HSE12s gives a slab model of the (100) surface of CaVO3 (approx. thickness 8 Å, S instead of the outermost O) a max. atomic spin moment ms of 1.536 μ_B. N12 gives calcite-type ferric borate a max. atomic spin moment ms of 3.635 μ_B. Experimentally, it has an ordered moment of 4.7 μB (for Fe, 77 K). HSE06 predicts that the (010) AgCoF4 surface (Cmmm) (3.6 Å thin film) (remark: not the ground state) has a max. atomic spin moment ms of 3.293 μ_B. LDA predicts that an atomically thin sheet of chromium selenide bromide (Pmmn) (2-layer slab) has a max. atomic spin moment ms of 2.720 μ_B. r²SCAN predicts that the (110) surface of VRu3Si2 (P4/mmm) (8.2 Å film) (remark: doubtful) has a max. atomic spin moment ms of 0.774 μ_B. optB86b-vdW predicts that Tl2ReCl2Br4 (C2/m) (remark: not the ground state) has a max. atomic spin moment ms of 2.291 μ_B. r²SCAN+D3(BJ) gives an atomically thin sheet of CdI2-type vanadium dibromide (4-layer slab) (remark: not the ground state) a max. atomic spin moment ms of 2.719 μ_B. r²SCAN+rVV10 predicts that ferrous selenate (Pmn21) (remark: not the ground state) has a max. atomic spin moment ms of 3.543 μ_B. TASK gives the point defect Li_Zn (4-fold site) in dizinc titanate (Imma) (on 1 of 8 sublattice sites) a max. atomic spin moment ms of 0.171 μ_B. BLYP predicts that ScAg2CoF7 (Imma) (remark: not the ground state) has a max. atomic spin moment ms of 2.632 μ_B. TPSSh gives LiFeHf2O6 (R3) a max. atomic spin moment ms of 4.138 μ_B. r²SCAN+rVV10 gives the (110) surface of NiAsO4 (I41md) (13.2 Å film) a max. atomic spin moment ms of 1.001 μ_B. LDA gives caesium hexafluoroosmate(V) (R-3m) a max. atomic spin moment ms of 1.927 μ_B. MVS gives UGeO4 (I41/a) a max. atomic spin moment ms of 2.000 μ_B. r²SCAN gives Sr2CuGe2O7 (P-421m) a max. atomic spin moment ms of 0.703 μ_B. PBEsol predicts that the (11-20) surface of MgLa2VO6 (R-3) (11.1 Å film) (remark: doubtful: the result may have an error that comes from the set-up or the analysis) has a max. atomic spin moment ms of 0.947 μ_B. BLYP predicts that the (11-20) RbCrSe2 surface (R3m) (7.6 Å thin film) has a max. atomic spin moment ms of 3.322 μ_B. HISS gives the (100) surface of Ba2MnB2O6 (C2/m) (12.5 Å film) (remark: not the ground state) a max. atomic spin moment ms of 4.489 μ_B. PBEsol gives TiCoPtAl (R3m) a max. atomic spin moment ms of 1.240 μ_B. HSE06 gives the (110) nickel(II) molybdate surface (Cmcm) (14.1 Å thin film) a max. atomic spin moment ms of 1.756 μ_B. r²SCAN predicts that the (010) surface of BaSrCrO4 (P21/m) (5.8 Å film) has a max. atomic spin moment ms of 1.561 μ_B. HSEsol gives a slab model of the (001) surface of europium vanadate (film thickness ~11 Å) a max. atomic spin moment ms of 5.963 μ_B. r²SCAN gives As substituting for O in NiAs-type BaO (P63/mmc) (1 in 24) (remark: doubtful: two programs disagree under PBEsol) a max. atomic spin moment ms of 0.577 μ_B. r²SCAN+rVV10 gives an atomically thin sheet of PdCuBr6 (C2/m) (2-layer slab) a max. atomic spin moment ms of 0.492 μ_B. r²SCAN+D3(BJ) predicts that the neutral point defect Vac_W (site 3 of 3) in VW3Se8 (Pmm2) (24-atom host supercell) has a max. atomic spin moment ms of 0.869 μ_B. PBEsol gives the (100) CrRh3 surface (I4/mmm) (5.6 Å thin film) a max. atomic spin moment ms of 2.841 μ_B. vdW-DF-cx gives Na substituting for Si in zinc-blende SiGe (F-43m) (1 in 27) a max. atomic spin moment ms of 0.218 μ_B. M06-SX gives Cs2CuMnI6 (I4/mmm) a max. atomic spin moment ms of 4.389 μ_B. r²SCAN+rVV10 gives K2Mn3S4 (P2/c) (remark: not the ground state) a max. atomic spin moment ms of 4.376 μ_B. PBEsol+SOC gives CoAl2S4 (I41/amd) (remark: not the ground state) a max. atomic spin moment ms of 2.237 μ_B and a largest magnitude of the atomic orbital moment μL of 0.190 μ_B. LDA+U gives K2VCl3F (Immm) (remark: not the ground state) a max. atomic spin moment ms of 2.742 μ_B. HSE06+D3(BJ) gives As substituting for Ge in La2GeI2 (R-3m) (1 in 7) a max. atomic spin moment ms of 0.049 μ_B.